Computed values

| Crystal | Symmetry | Method | Formation energy [eV/atom] |
|---|---|---|---|
| CuHf2P3 | P-4m2, #115 | PET-OMat-S (machine-learned potential) | -0.76 |